DFT results

Crystal & Space group & Case & Method & Remark & Result \\
\hline
Σ5 (310)[001] symmetric tilt grain boundary in bcc Mo & - & pulled perpendicular to the grain boundary at fixed cross-section and 0 K, 52-site bicrystal cell, 5.2 Å across at minimum, grains 13 Å thick, energy cutoff of 520 eV & r2SCAN meta-GGA & not checked against measurements; usually a few % past an instability & ideal strength in tension, taken as the highest normal stress 30.9 GPa \\
trigonal La2O3 & No. 164 & A-type, tensile loading along [2-1-10], other stresses relaxed & DFT (PBEsol) & the same calculation in r2SCAN missed its lab check; in r2SCAN an instability sets in before the peak & tensile σ_ideal (first true-stress peak) 16.1 GPa \\
orthorhombic Mo2C & No. 60 & ζ-Fe2N-type structure (a < c < b), uniaxial tension along [001], other stresses relaxed & r2SCAN meta-GGA & this method missed its lab check; in r2SCAN an instability sets in before the peak & tensile σ_ideal (first true-stress peak) 36.9 GPa; ideal strength normalized by Young's modulus 0.095 \\
W & Im-3m & ordered alloy with Mg on 1 of 16 W sites, neutral W15Mg cell of symmetry Pm-3m, in tension along [100], other stresses relaxed & RPBE & not checked against measurements; earlier instabilities weren't tested & tensile σ_ideal (first true-stress peak) 23.7 GPa; engineering strain corresponding to the ideal tensile strength 15 %; relative change in ideal tensile strength (ITS) compared with the undoped material -13.6 % \\